Compound, Symmetry, Case, Theory, Remark, per-atom volume change ΔV/V_0 [%]
tetragonal Zn8S7Se, P-4m2, "cadmium substituting for zinc (site 2 of 4), 12.5% Cd doping", hybrid DFT (HSE06), doubtful, 3.157
RbCl2F, Cm, "Br substituting for F, 1 in 9", DFT-PBEsol, doubtful, 2.644
triclinic CsAg3F6, P1, "cadmium substituting for silver (site 1 of 3), 1-in-9 replacement", DFT (r2SCAN), "doubtful: the cells may be in different spin or electronic states, so their differences needn't come from the stated change", 1.183
rhombohedral SrPdBi2O6, R3, "tellurium substituting for bismuth (site 2 of 2), 1-in-8 replacement", DFT (r2SCAN), "doubtful: the cells may differ in a second way, such as a distortion that only some of them made, so their differences needn't come from the stated change", 1.322
Cu2HgSnTe4, I-42m, "Se substituting for Hg, 1 in 4", DFT (r2SCAN), "doubtful: the k-mesh, or the interpolation on it, may be too coarse", 0.169
orthorhombic La2Cu2O5, Pbam, "molybdenum substituting for lanthanum, 1-in-8 replacement", DFT (r2SCAN), -, 5.903
monoclinic tungstia, P21/c, "zirconium substituting for tungsten (site 2 of 2), 1-in-8 replacement", DFT (r2SCAN), "doubtful: the cells may differ in a second way, such as a distortion that only some of them made, so their differences needn't come from the stated change", 7.883
Mg2Mo3O8, P63mc, "Si substituting for O (next to 2 Mg and 2 Mo), 1 in 16", DFT-PBEsol, "doubtful: the cells may differ in a second way, such as a distortion that only some of them made, so their differences needn't come from the stated change", 0.622
tetragonal In6AsSb5, P4mm, "tin substituting for indium (next to 2 In and 8 Sb), 1-in-12 replacement", DFT (r2SCAN), -, -3.287
tetragonal Pd9NiSn2, P4/mmm, "cadmium substituting for palladium (site 2 of 4), 5.56% Cd doping", DFT-PBEsol, doubtful, 1.620
monoclinic Au4InSn5, C2/m, "lithium substituting for gold (next to 2 In and 4 Sn), 1-in-20 replacement", DFT-PBEsol, -, -0.586
monoclinic ZrMo2O8 (zirconium(IV) molybdate), C2/m, "selenium substituting for oxygen (site 3 of 3), 1-in-48 replacement", r²SCAN+rVV10, "doubtful: the cells may differ in a second way, such as a distortion that only some of them made, so their differences needn't come from the stated change", 10.72
rhombohedral Ge3Te4, R-3m, "cobalt substituting for germanium (site 1 of 2), 1-in-12 replacement", r²SCAN+rVV10, "doubtful: the k-mesh, or the interpolation on it, may be too coarse", 0.181
cubic Ni4AgIn, F-43m, "iron substituting for nickel, 1-in-16 replacement", DFT-PBEsol, doubtful, 0.506
Na, Im-3m, "Bi substituting for Na, 1 in 32", DFT (r2SCAN), doubtful, -3.312
zinc-blende ZnS, F-43m, "Re substituting for Zn, 25% Re", DFT (r2SCAN), doubtful, 0.036
Sn2GeSiO8, C2, "Sb substituting for Sn, 1 in 4", DFT-PBEsol, doubtful, 2.004
zinc-blende indium monoarsenide, -, "rhenium substituting for indium, 12.5% Re doping", DFT (r2SCAN), doubtful, -2.648
L12-ordered Fe3Pt, -, "antimony substituting for iron, 1-in-24 replacement", DFT (r2SCAN), "doubtful: the cells may differ in a second way, such as a distortion that only some of them made, so their differences needn't come from the stated change", 2.133
cristobalite-like germanium(IV) selenide, I-42d, "rhenium substituting for germanium, 1-in-10 replacement", DFT-PBEsol, doubtful, -1.269
tetragonal Mg2In9Bi, P4/mmm, "calcium substituting for magnesium, 1-in-4 replacement", DFT (r2SCAN), -, 1.542
orthorhombic MgMo2O5, Cmcm, "sulfur substituting for oxygen (next to 1 Mg and 3 Mo), 1-in-30 replacement", DFT (r2SCAN), "doubtful: the cells may differ in a second way, such as a distortion that only some of them made, so their differences needn't come from the stated change", 0.851
La2Ir2O7, Fd-3m, "P substituting for O (next to 4 La), 1 in 28", DFT (r2SCAN), -, 2.151
β-mercury(II) sulfide, F-43m, "zirconium substituting for mercury, 25% Zr doping", DFT (r2SCAN), doubtful, 5.981